Calculated properties

Crystal & Space group & Method & Energy of formation [eV/atom] \\
\hline
intermetallic Nb$_{2}$PtNi & I4/mmm & DFT (r2SCAN) & -0.4 \\